First-principles data

At the DFT-r2SCAN level, CoPt₁₄Zn (Amm2) shows a mean atomic volume of 15.0 Å3/atom. According to DFT-r2SCAN, Sc₆CuGa₅ (Cmmm) has a mean atomic volume of 18.4 Å3/atom.